DFT results

At the r2SCAN level, an unsupported Ø 0.96 nm nanowire with [100] axial orientation, made of IrAl (space group Pm3̄m) (wire stoichiometry Al₈Ir₈, 16 atoms in the 1D unit cell) shows a N(E_F) of 0.376 states/(eV atom).
According to r²SCAN on PBEsol geometries, randomly distributed substitutional Al on Ta sites in tantalum carbide (space group Fm3̄m) (12.0 defects per 100 lattice sites, i.e. 24% of the Ta sublattice) has a N(E_F) of 0.23 states/(eV atom).
According to PBEsol, randomly placed P atoms on Cu sites in Cu (space group Fm-3m) (12.0 per 100 lattice sites) has a N(E_F) of 0.30 states/(eV atom).
According to PBEsol on rescaled r²SCAN geometries, a free-standing 1.14 nm diameter [2-1-10] nanowire of TaN (space group P-6m2) (28 atoms per repeat, as Ta14N14) has a N(E_F) of 0.297 states/(eV atom).
According to RPBE on rescaled r²SCAN geometries, a free-standing 1.84 nm thick (010) film of NiSi (space group Pnma) (11 atomic layers, with 3.5 O atoms/nm² adsorbed in an ordered layer on the top face) has a Fermi-level DOS normalized per conductor atom of 0.353 states/(eV atom).
According to PBEsol on rescaled r²SCAN geometries, an unsupported 0.7-nm-thick nanosheet with (110) faces, made of tantalum (space group Im3̄m) (3 layers of atoms, upper face decorated with ordered chlorine adatoms at an areal density of 6.5 nm⁻²) has a Fermi-level DOS normalized per conductor atom of 1.12 states/(eV atom).
According to r2SCAN, an unsupported Ø 0.6 nm nanowire with [111] axial orientation, made of Mo₃Al (space group Pm3̄n) (wire stoichiometry Al₄Mo₁₂, 16 atoms in the 1D unit cell) (remark: magnetic here, unlike the bulk, perhaps spuriously; functionals differ widely on its moments; its moments gain little, and may vanish with more k-points) has a N(E_F) of 0.418 states/(eV atom).
At the LDA on PBEsol geometries level, vacancies created by randomly removing Ni atoms in nickel disilicide (space group Fm3̄m) (5.8 defects per 100 lattice sites, i.e. 17% of the Ni sublattice) shows a N(E_F) of 0.31 states/(eV atom).
According to r2SCAN, a free-standing 1.78 nm thick (111) film of Ir (space group Fm-3m) (8 atomic layers) has a N(E_F) of 0.948 states/(eV atom).
According to RPBE on rescaled r²SCAN geometries, a free-standing 0.75 nm diameter [110] nanowire of TiN (space group Fm-3m) (14 atoms per repeat, as Ti7N7) has a N(E_F) of 0.400 states/(eV atom).
At the LDA on PBEsol geometries level, vacancies created by randomly removing Al atoms in ruthenium aluminide (space group Pm3̄m) (11.8 defects per 100 lattice sites, i.e. 24% of the Al sublattice) (remark: run without spin, though such a defect may be magnetic) shows a N(E_F) of 0.87 states/(eV atom).
At the LDA on PBEsol geometries level, randomly placed Al atoms on Pt sites in PtAl (space group P213) (6.2 per 100 lattice sites, or 12% of the Pt sites) shows a N(E_F) of 0.25 states/(eV atom).
According to PBEsol, randomly placed Si atoms on Rh sites in Rh2Si (space group Pnma) (6.2 per 100 lattice sites, or 9% of the Rh sites) (remark: the perfect host distorts too) has a N(E_F) of 0.53 states/(eV atom).
At the PBEsol level, randomly distributed substitutional H on N sites in zirconium nitride (space group Fm3̄m) (2.9 defects per 100 lattice sites, i.e. 6% of the N sublattice) shows a N(E_F) of 0.34 states/(eV atom).
At the PBEsol level, randomly distributed C interstitials in tungsten (space group Im3̄m) (12.0 defects per 100 lattice sites) shows a N(E_F) of 0.54 states/(eV atom).
According to r²SCAN on PBEsol geometries, disorder due to antisite defects in platinum silicide (space group Pnma) (S_LRO = 0.50, versus 1 for the ordered crystal and 0 for random site occupancy) (remark: the perfect host distorts too; the lattice partly rebuilt itself on relaxing; a cell changed shape, which a film might not allow; not fully relaxed) has a N(E_F) of 0.28 states/(eV atom) and an E − E_perfect per atom of 0.241 eV atom⁻¹.
According to r²SCAN on PBEsol geometries, randomly distributed N interstitials in molybdenum (space group Im3̄m) (12.0 defects per 100 lattice sites) has a N(E_F) of 0.64 states/(eV atom).
At the RPBE on rescaled r²SCAN geometries level, an unsupported Ø 0.8 nm nanowire with [100] axial orientation, made of tungsten disilicide (space group I4/mmm) (wire stoichiometry W₄Si₈, 12 atoms in the 1D unit cell) shows a N(E_F) of 0.698 states/(eV atom).
According to r2SCAN, an unsupported 4.95-nm-thick nanosheet with (111) faces, made of scandium trialuminide (space group Pm3̄m) (number of atomic layers N = 21) has a N(E_F) of 0.313 states/(eV atom).
At the LDA on PBEsol geometries level, vacancies created by randomly removing Al atoms in Ni₂Al₃ (space group P3̄m1) (6.0 defects per 100 lattice sites, i.e. 10% of the Al sublattice) shows a N(E_F) of 0.37 states/(eV atom).
According to PBEsol on rescaled r²SCAN geometries, an unsupported 1.17-nm-thick nanosheet with (001) faces, made of molybdenum disilicide (space group I4/mmm) (atomic layers: 9, termination: Si on Mo (both surfaces), as-cut outer layer spacing: 1.29 Å, adsorbate: H (ordered, top surface), coverage: 9.7 atoms/nm²) has a Fermi-level DOS normalized per conductor atom of 0.501 states/(eV atom).
According to RPBE on rescaled r²SCAN geometries, a free-standing 0.57 nm diameter [010] nanowire of TiSi2 (space group Fddd) (with a the shortest axis and c the longest, 15 atoms per repeat, as Ti5Si10) (remark: partly reconstructed from the ideal cut) has a smeared DOS at E_F (Fermi level inside the gap) of 0.0154 states/(eV atom).
At the PBEsol level, disorder due to antisite defects in ditantalum silicide (space group I4/mcm) (S_LRO = 0.74, versus 1 for the ordered crystal and 0 for random site occupancy) shows a N(E_F) of 0.60 states/(eV atom) and an E − E_perfect per atom of 0.247 eV atom⁻¹.
At the LDA on PBEsol geometries level, randomly placed Al atoms on Ni sites in NiAl (space group Pm-3m) (2.8 per 100 lattice sites, or 6% of the Ni sites) shows a N(E_F) of 0.36 states/(eV atom).
At the PBEsol level, a free-standing 0.8 nm thick (110) film of CoAl (space group Pm-3m) (4 atomic layers, with 8.9 F atoms/nm² adsorbed in an ordered layer on the top face) shows a Fermi-level DOS normalized per conductor atom of 0.757 states/(eV atom).
According to r2SCAN, a free-standing 1.15 nm thick (111) film of Nb (space group Im-3m) (12 atomic layers) (remark: magnetic here, unlike the bulk, perhaps spuriously; functionals differ widely on its moments) has a N(E_F) of 0.874 states/(eV atom).
According to PBEsol on rescaled r²SCAN geometries, an unsupported 0.49-nm-thick nanosheet with (100) faces, made of dinickel silicide (space group Pnma) (atomic layers: 12, termination: Ni on both faces, as-cut spacing to next Ni layer: 0.63 Å) has a N(E_F) of 0.804 states/(eV atom).
According to r2SCAN, an unsupported 1.1-nm-thick nanosheet with (112̄0) faces, made of osmium (space group P6₃/mmc) (number of atomic layers N = 8) (remark: the relaxation wasn't fully converged; magnetic here, unlike the bulk, perhaps spuriously; functionals differ widely on its moments) has a N(E_F) of 0.931 states/(eV atom).
At the PBEsol level, non-crystalline W₆₅O₃₅ (formed by rapid cooling of the melt) (remark: its elements have begun to separate, so it may depend on the cell's size; not fully relaxed; a learned potential made the glass) shows an electronic density of states at the Fermi energy of 0.47 states/(eV atom).
According to LDA on PBEsol geometries, antisite disorder in HfSi2 (space group Cmcm) (long-range order parameter 0.76, where 1 is ordered and 0 random) (remark: the lattice partly rebuilt itself on relaxing) has a N(E_F) of 0.33 states/(eV atom) and an E − E_perfect per atom of 0.227 eV atom⁻¹.
According to r²SCAN on PBEsol geometries, vacancies created by randomly removing C atoms in tungsten carbide (space group P6̄m2) (5.9 defects per 100 lattice sites, i.e. 12% of the C sublattice) has a N(E_F) of 0.28 states/(eV atom).
According to r2SCAN, an unsupported 0.59-nm-thick nanosheet with (001) faces, made of niobium arsenide (space group I4₁md) (4 atomic layers thick, inequivalent surfaces, Nb-terminated top covered by an ordered hydrogen overlayer at 8.3 atoms nm⁻²) (remark: magnetic here, unlike the bulk, perhaps spuriously; functionals differ widely on its moments) has a Fermi-level DOS normalized per conductor atom of 0.376 states/(eV atom).